SnScRbBr6 (P312, No. 149) / MACE-MPA-0 (machine-learned potential) / bulk modulus: 9 GPa